When VB₃ in R3̄m, No. 166 is calculated with DFT-PBEsol (remark: without LO-TO splitting), the highest Γ-point phonon frequency is 1012 cm-1.

We ran DFT-PBEsol on PtSnS₂Te₂ in Imm2, No. 44 (remark: without LO-TO splitting) and found that its highest Γ-point phonon frequency is 287 cm-1.

When Al₃RuTi₂ in P6₃/mmc, No. 194 is calculated with DFT-PBEsol (remark: without LO-TO splitting), the highest Γ-point phonon frequency is 552 cm-1.

We ran MEAM (force field) on Mn2Co in I41/amd (remark: not the ground state; without LO-TO splitting) and found that its highest Γ-point phonon frequency is 222 cm-1.

We ran MACE-MPA-0 (machine-learned potential) on Pb₂GaLiO₆ in P3̄1m, No. 162 (remark: without LO-TO splitting) and found that its highest Γ-point phonon frequency is 587 cm-1.

We ran DFT-PBEsol on Co₄Mn in I4/m, No. 87 (remark: doubtful; without LO-TO splitting) and found that its highest Γ-point phonon frequency is 255 cm-1.

When Y5Pd4In in P4/mmm is calculated with MACE-MPA-0 (machine-learned potential) (remark: without LO-TO splitting), the highest Γ-point phonon frequency is 142 cm-1.

We ran PET-OMat-S (machine-learned potential) on Ga₄Ni₃Sr₃ in R3m, No. 160 (remark: without LO-TO splitting) and found that its highest Γ-point phonon frequency is 269 cm-1.

When SnZrSSe₃ in Pm, No. 6 is calculated with SevenNet-0+D3(BJ) (machine-learned potential) (remark: without LO-TO splitting), the highest Γ-point phonon frequency is 291 cm-1.

We ran DFT-PBEsol on InSc₄C₂S in P6̄m2, No. 187 (remark: without LO-TO splitting) and found that its highest Γ-point phonon frequency is 564 cm-1.

We ran DFT-PBEsol on CoSc₂Mg₂ in I4/mmm, No. 139 (remark: without LO-TO splitting) and found that its highest Γ-point phonon frequency is 271 cm-1.

We ran DFT-PBEsol on InAg₂Au in I4̄m2, No. 119 (remark: without LO-TO splitting) and found that its highest Γ-point phonon frequency is 154 cm-1.

When GaNbHf₂ in P4/mmm, No. 123 is calculated with PET-MAD-S 1.6 (machine-learned potential) (remark: without LO-TO splitting), the highest Γ-point phonon frequency is 194 cm-1.

We ran PET-OMAD-S (machine-learned potential) on Sn₂Ir₂Ba in Fddd, No. 70 (remark: without LO-TO splitting) and found that its highest Γ-point phonon frequency is 230 cm-1.

We ran DFT-PBEsol on PdAu2Sn2 in C2/c (remark: without LO-TO splitting) and found that its highest Γ-point phonon frequency is 159 cm-1.

When Pd₂YMg in P4/mmm, No. 123 is calculated with DFT-PBEsol (remark: without LO-TO splitting), the highest Γ-point phonon frequency is 280 cm-1.